Calculated properties

FeTc2Si [Fm-3m] by r²SCAN -> theoretical density 9.05 g/cm³, decomposition energy ΔE_d (compound minus competing phases) -5 meV atom⁻¹, cohesive energy E_c 5.79 eV atom⁻¹, density of states at the Fermi level 0.63 per eV per atom
C4O2S4 [P2_1/c] by HSE06 -> calculated VBM–CBM gap 3.43 eV
wolframite-type scandium niobate by r²SCAN -> K_0 180 GPa
Rh2SrH7 [Cmmm] by the RPA on the volume (on r2SCAN's orbitals) -> equilibrium volume V_0 within the random phase approximation (RPA) 8.76 Å^3/atom
MnNbB3 [Cmcm] by r²SCAN -> volume per atom 9.0 Å^3/atom
RuSrO4 [I4_1/a] by r²SCAN -> shear elastic modulus 27 GPa, modulus of elasticity in tension 73 GPa
Ta3ZrLaO11(10-10) [P6_322] by r²SCAN -> surface formation energy 1.08 J m-2
niobium phosphide [I4_1md] by r²SCAN -> total magnetic moment per atom 0.00 Bohr magnetons per atom